Computed values

[r²SCAN molecular dynamics] bare Pt(111), one impact of a neutral 6.8 eV Xe atom, incident at 45° from the normal, on a line that passes 1.63 Å from Pt at the top and 1.95 Å from Pt at the top, slab at 0 K (remark: one trajectory, not a mean): kinetic energy of the atoms that stay (at the run's end, after 424 fs) = 1.09 eV, gain in potential energy (at the run's end, after 424 fs) = 1.02 eV, energy carried off by the damping that stands for the surrounding solid (at the run's end, after 424 fs) = 0.94 eV